Simulation summary

When Y₂Co₂Cu in Immm, orthorhombic (using the Y₂Ir₂Cu cell parameters) is calculated with PBEsol+SOC, the average DOS within approximately ±0.2 eV of the Fermi level is 0.906 states/eV per atom, the maximum local spin moment is 0.306 μB and the maximum absolute local orbital moment is 0.029 μB.

When Hf₂Nb₂CN₃ in P4/mmm, tetragonal is calculated with PBEsol, the average DOS within approximately ±0.2 eV of the Fermi level is 0.404 states/eV per atom, the Hill-averaged shear modulus GH is 175.2 GPa, the Young's modulus (Voigt–Reuss–Hill average) is 440.4 GPa, the stiffness matrix element C11 is 695.5 GPa, the stiffness matrix element C12 is 103.3 GPa and the stiffness matrix element C13 is 121.7 GPa.

We ran PBEsol on NiCoO₂ in R3̄m, rhombohedral (biaxial ε∥ = +3.6%, (0001) plane) and found that its average DOS within approximately ±0.2 eV of the Fermi level is 0.469 states/eV per atom, its avg. Fermi velocity vF is 2.202 10⁵ m/s, its ΔE vs. the undeformed cell is 22.44 meV per atom and its mean in-plane stress (negative in compression) is 10.17 GPa.

When BaAl₃ in Pmmm, orthorhombic is calculated with PBEsol, the average DOS within approximately ±0.2 eV of the Fermi level is 0.343 states/eV per atom, the polarization-averaged intraband plasma energy is 6.025 eV and the orientationally averaged ρλ figure of merit is 14.36 10⁻¹⁶ Ω m².

We ran AM05 on Zr₄C₂AsSe in P6̄m2, hexagonal and found that its average DOS within approximately ±0.2 eV of the Fermi level is 0.388 states/eV per atom.

We ran PBEsol on ordered Ta₂.₅Nb₀.₅C₂ in P4/m, tetragonal (under an applied pressure of 1.5 GPa) and found that its average DOS within approximately ±0.2 eV of the Fermi level is 0.411 states/eV per atom.

When V₄IrAu in P4/mmm, tetragonal is calculated with PBEsol, the average DOS within approximately ±0.2 eV of the Fermi level is 1.541 states/eV per atom, the stiffness matrix element C11 is 245.8 GPa, the stiffness matrix element C12 is 250.7 GPa, the stiffness matrix element C13 is 190.7 GPa, the stiffness matrix element C33 is 262.4 GPa and the stiffness matrix element C44 is 67.40 GPa.

When Zr₂FeGe in P2₁/m, monoclinic is calculated with PBEsol, the average DOS within approximately ±0.2 eV of the Fermi level is 0.735 states/eV per atom, the Hill-averaged shear modulus GH is 53.06 GPa, the Young's modulus (Voigt–Reuss–Hill average) is 141.7 GPa, the Hill-averaged Poisson ratio is 0.336, the longitudinal sound speed in the polycrystalline material is 5.365 km s⁻¹ and the transverse sound velocity vt of the polycrystalline aggregate is 2.669 km s⁻¹.

When ZrNbMoCu in F4̄3m, cubic (using the ZrNbMoIr cell parameters) is calculated with SCAN, the average DOS within approximately ±0.2 eV of the Fermi level is 0.833 states/eV per atom and the avg. Fermi velocity vF is 3.955 10⁵ m/s.

When ZrCdGa₂ in P4/mmm, tetragonal is calculated with HSE06, the average DOS within approximately ±0.2 eV of the Fermi level is 0.260 states/eV per atom, the avg. Fermi velocity vF is 8.187 10⁵ m/s, the Hill-averaged shear modulus GH is 55.66 GPa, the Young's modulus (Voigt–Reuss–Hill average) is 140.8 GPa, the stiffness matrix element C11 is 168.3 GPa and the stiffness matrix element C12 is 65.51 GPa.

We ran MS-PBEl on Sr₃Ga₂SnPb in Imm2, orthorhombic and found that its average DOS within approximately ±0.2 eV of the Fermi level is 0.308 states/eV per atom.

When HfWTi2C4 in R3m (on the lattice of TaWTi2C4) is calculated with PBEsol, the average DOS within approximately ±0.2 eV of the Fermi level is 0.255 states/eV per atom.

When Rh₃Ga in P6₃/mmc, hexagonal is calculated with LDA, the average DOS within approximately ±0.2 eV of the Fermi level is 0.781 states/eV per atom.

When MgNbSb in P4/nmm, tetragonal is calculated with WC, the average DOS within approximately ±0.2 eV of the Fermi level is 0.873 states/eV per atom.

When In₂N in R3̄m, rhombohedral (using the Sc₂N cell parameters) is calculated with LDA (VWN), the average DOS within approximately ±0.2 eV of the Fermi level is 0.282 states/eV per atom.

We ran PBEsol on TaW₃ in Immm, orthorhombic and found that its average DOS within approximately ±0.2 eV of the Fermi level is 0.372 states/eV per atom, its avg. Fermi velocity vF is 7.893 10⁵ m/s, its Hill-averaged shear modulus GH is 132.8 GPa, its Young's modulus (Voigt–Reuss–Hill average) is 346.2 GPa, its Hill-averaged Poisson ratio is 0.304 and its longitudinal sound speed in the polycrystalline material is 4.992 km s⁻¹.

When Nb2VMo in F-43m is calculated with PBEsol, the average DOS within approximately ±0.2 eV of the Fermi level is 1.163 states/eV per atom and the avg. Fermi velocity vF is 5.030 10⁵ m/s.

When WCu₄ in I4/m, tetragonal is calculated with r²SCAN+SOC, the average DOS within approximately ±0.2 eV of the Fermi level is 0.631 states/eV per atom.

When Y₄Ga₂N in I4/mmm, tetragonal is calculated with r2SCAN, the average DOS within approximately ±0.2 eV of the Fermi level is 0.468 states/eV per atom.

We ran rev-vdW-DF2 on LiZnSn in F4̄3m, cubic and found that its average DOS within approximately ±0.2 eV of the Fermi level is 0.388 states/eV per atom and its avg. Fermi velocity vF is 11.07 10⁵ m/s.

We ran HSE06 on orthorhombic CrB and found that its average DOS within approximately ±0.2 eV of the Fermi level is 0.410 states/eV per atom and its avg. Fermi velocity vF is 4.970 10⁵ m/s.

We ran rev-vdW-DF2 on Ti₃S₂Se₄ in P3̄m1, trigonal (using the Ge₃S₂Se₄ cell parameters) and found that its average DOS within approximately ±0.2 eV of the Fermi level is 0.316 states/eV per atom.

We ran HSE06 on ZrVC in P21/m and found that its average DOS within approximately ±0.2 eV of the Fermi level is 0.481 states/eV per atom.

When TiTa₂Ru in Immm, orthorhombic is calculated with optB88-vdW, the average DOS within approximately ±0.2 eV of the Fermi level is 0.607 states/eV per atom and the avg. Fermi velocity vF is 5.008 10⁵ m/s.